elementary step *SiH₂I₂ → *SiHI₂ + *H on Si-terminated C54-TiSi₂(111) in the presence of 4.4 preadsorbed CH₃CH(CH₃)O per nm², surface cell area 1.36 nm²
functional: harmonic transition-state theory on rev-vdW-DF2
remark: this method missed its lab check on clean surfaces' barriers; the surface itself rearranges; the layer rearranges into a higher form than its reference, and a lower one may exist; the layer has a lower arrangement that the search missed; counts from the reactant's rearranged layer; the top may be too high, as its layer is in a higher form than the reactant's; the search may have missed a lower arrangement of the layer
common logarithm of the rate constant of the back reaction in s⁻¹ per site, at 300 °C and unit coverages: 0.0

SiH₃CH₃* → SiH₂CH₃* + H* on Si-precovered Ni/Si-terminated NiSi(111) (2.6 Si/nm²), surface cell area 1.16 nm²
functional: harmonic transition-state theory on RPBE//rev-vdW-DF2
common logarithm of the rate constant of the back reaction in s⁻¹ per site, at 300 °C and unit coverages: 1.3
log10 of the reaction probability per incident gas molecule at 300 °C: -9.8

COH* → OH* + C* step on the Si-terminated (210) surface of HfSi (axes b < c < a)
functional: harmonic transition-state theory on optB88-vdW//rev-vdW-DF2
remark: the same calculation in rev-vdW-DF2 missed its lab check on barriers; the surface itself rearranges
common logarithm of the rate constant of the back reaction in s⁻¹ per site, at 300 °C and unit coverages: -3.3

surface reaction SiH₂I₂* → SiH₂I* + I* over PtSi(011), Si-terminated, axes b < a < c, with a preadsorbed Pt density of 17.7 per nm², surface cell area 1.58 nm²
functional: harmonic transition-state theory on RPBE//rev-vdW-DF2
remark: the surface itself rearranges; an adsorbed state may be short-lived; the saddle is mainly another motion than the bond's breaking; further bonds break past the saddle
common logarithm of the rate constant of the back reaction in s⁻¹ per site, at 300 °C and unit coverages: -3.3

SiH₂SiH₂* → 2 SiH₂* over O-covered, Si-terminated Mo₃Si(110) at an O density of 5.9 nm⁻², surface cell area 1.35 nm²
functional: harmonic transition-state theory on optB88-vdW//rev-vdW-DF2
remark: the same calculation in rev-vdW-DF2 missed its lab check on clean surfaces' barriers; the layer rearranges into a higher form than its reference, and a lower one may exist; the saddle has no imaginary mode on a rigid slab
common logarithm of the rate constant of the back reaction in s⁻¹ per site, at 300 °C and unit coverages: 8.6

the reaction Hf(MeCp)2(NH)* → Hf(MeCp)2* + NH* on Hf/N-terminated HfN(100)
functional: harmonic transition-state theory on optB88-vdW//rev-vdW-DF2
remark: the same calculation in rev-vdW-DF2 missed its lab check on barriers; the barrier may be far too high, as the path may not begin at the reactant's lowest pose
common logarithm of the rate constant of the back reaction in s⁻¹ per site, at 300 °C and unit coverages: 8.0

reaction SiH3CH3* → CH3* + SiH3* on Co/Si-terminated CoSi(100) precovered with 1.9 (EtCp) per nm², surface cell area 1.56 nm²
functional: harmonic transition-state theory on rev-vdW-DF2
remark: this method missed its lab check on clean surfaces' barriers
common logarithm of the rate constant of the back reaction in s⁻¹ per site, at 300 °C and unit coverages: 3.2
log10 of the reactive sticking probability at 300 °C, assuming no blocking by the layer: -2.5

reaction SiH2I2* → SiH2I* + I* on Si-terminated CoSi2(111) precovered with 2.7 Me-amd per nm², 1.49 nm² cell, Me-amd: N,N'-dimethylacetamidinate
functional: harmonic transition-state theory on optB88-vdW//rev-vdW-DF2
remark: the same calculation in rev-vdW-DF2 missed its lab check on clean surfaces' barriers; the layer rearranges into a lower form than its reference; an adsorbed state may be short-lived; the layer has a lower arrangement that the search missed; the barrier may be too low, as DFT didn't follow the whole path
common logarithm of the rate constant of the back reaction in s⁻¹ per site, at 300 °C and unit coverages: -3.8

elementary step *Al(CH₃CH(CH₂)CH₃)3Cl → *Al(CH₃CH(CH₂)CH₃)3 + *Cl over the Al-terminated RuAl (100) facet
functional: harmonic transition-state theory on r2SCAN+rVV10//rev-vdW-DF2
remark: the same calculation in rev-vdW-DF2 missed its lab check on barriers
common logarithm of the rate constant of the back reaction in s⁻¹ per site, at 300 °C and unit coverages: 3.8

the reaction Ir(EtCp)(chd)* → Ir(cyclo[CH2CHCHCHCHCH])(EtCp)* + H* on Ir(111), chd: 1,3-cyclohexadiene
functional: harmonic transition-state theory on r2SCAN+rVV10//rev-vdW-DF2
remark: the same calculation in rev-vdW-DF2 missed its lab check on barriers; an adsorbate's ring lies on the surface, and has nearly left its metal
common logarithm of the rate constant of the back reaction in s⁻¹ per site, at 300 °C and unit coverages: -17.6

reaction SiH4* → SiH3* + H* on Si-terminated MnP-type RhSi(011) (axes b < a < c) precovered with 4.4 PF3 per nm², surface cell area 1.58 nm²
functional: harmonic transition-state theory on RPBE//rev-vdW-DF2
remark: no saddle was found on the path
common logarithm of the rate constant of the back reaction in s⁻¹ per site, at 300 °C and unit coverages: 12.0

reaction Ru(C6H6)(chd)* + O* → Ru(cyclo[CCHCHCHCHCH])(chd)* + OH* on Ru(0001), chd: 1,3-cyclohexadiene
functional: harmonic transition-state theory on rev-vdW-DF2
remark: this method missed its lab check on barriers; an adsorbate's ring lies on the surface, and has nearly left its metal
common logarithm of the rate constant of the back reaction in s⁻¹ per site, at 300 °C and unit coverages: -14.5

the reaction Al(Me-amd)I2* → Al(Me-amd)I* + I* on Al-terminated NiAl(100), Me-amd: N,N'-dimethylacetamidinate
functional: harmonic transition-state theory on r2SCAN+rVV10//rev-vdW-DF2
remark: the same calculation in rev-vdW-DF2 missed its lab check on barriers; close to its periodic image, so may depend on the cell's size; no saddle was found on the path
common logarithm of the rate constant of the back reaction in s⁻¹ per site, at 300 °C and unit coverages: 8.7
log10 of the reaction probability per incident gas molecule at 300 °C: 0.0

the reaction WO2* → WO* + O* on Si-terminated tetragonal WSi2(112) precovered with 12.1 O per nm², 1.24 nm² cell
functional: harmonic transition-state theory on RPBE//rev-vdW-DF2
remark: the surface itself rearranges; the layer rearranges into a higher form than its reference, and a lower one may exist; may include a further rebuilding of the surface; no saddle, and the path may rise further
common logarithm of the rate constant of the back reaction in s⁻¹ per site, at 300 °C and unit coverages: 6.8

the reaction MoCp2* → Mo(cyclo[CCHCHCHCH])(Cp)* + H* on Si-terminated hexagonal MoSi2(10-11)
functional: harmonic transition-state theory on optB88-vdW//rev-vdW-DF2
remark: the same calculation in rev-vdW-DF2 missed its lab check on barriers; a lower path, on which other bonds change too, may exist; a much lower path may exist
common logarithm of the rate constant of the back reaction in s⁻¹ per site, at 300 °C and unit coverages: -2.9

the reaction Ru(Me-amd)2(CO)2* → Ru(CH3NC(CH3)NCH2)(Me-amd)(CO)2* + H* on Ru/Si-terminated CsCl-type RuSi(110), Me-amd: N,N'-dimethylacetamidinate
functional: harmonic transition-state theory on RPBE//rev-vdW-DF2
remark: the barrier may be too low, as DFT didn't follow the whole path
common logarithm of the rate constant of the back reaction in s⁻¹ per site, at 300 °C and unit coverages: -2.1
log10 of the reaction probability per incident gas molecule at 300 °C: -31.5

reaction Zr(N(CH3)2)3(Cp)* → Zr(N(CH3)2)2(Cp)* + N(CH3)2* on Si-terminated ZrSi2(021) (axes c < a < b)
functional: harmonic transition-state theory on RPBE//rev-vdW-DF2
common logarithm of the rate constant of the back reaction in s⁻¹ per site, at 300 °C and unit coverages: 2.3
log10 of the reaction probability per incident gas molecule at 300 °C: -17.7

F-transfer step from adsorbed Zn(C₂H₅)₂F to the W(110) surface, Zn(C₂H₅)₂F* → Zn(C₂H₅)₂* + F*
functional: harmonic transition-state theory on r2SCAN+rVV10//rev-vdW-DF2
remark: the same calculation in rev-vdW-DF2 missed its lab check on barriers; further bonds break past the saddle
common logarithm of the rate constant of the back reaction in s⁻¹ per site, at 300 °C and unit coverages: 10.5

Si₂H₆* → 2 SiH₃* on F-precovered Mo(110) (7.1 F/nm²), surface cell area 1.12 nm²
functional: harmonic transition-state theory on RPBE//rev-vdW-DF2
remark: the layer rearranges into a higher form than its reference, and a lower one may exist; an adsorbed state may be short-lived; no saddle, and the path may rise further
common logarithm of the rate constant of the back reaction in s⁻¹ per site, at 300 °C and unit coverages: 13.1

reaction Rh(CH3C(O)CHC(CH2)O)(cod)* → Rh(cod)* + CH3C(O)CHC(CH2)O* on Rh(100), cod: 1,5-cyclooctadiene
functional: harmonic transition-state theory on RPBE//rev-vdW-DF2
remark: the saddle has no imaginary mode on a rigid slab; the barrier may be too low, as DFT didn't follow the whole path
common logarithm of the rate constant of the back reaction in s⁻¹ per site, at 300 °C and unit coverages: 4.4